First-principles data

At the r2SCAN+SOC level, the Ba2Cd2Cu2S5(100) surface in C2/m (13.2 Å film) (remark: doubtful: it includes the strain energy of another functional's geometry) shows a surface energy of 0.54 J/m2.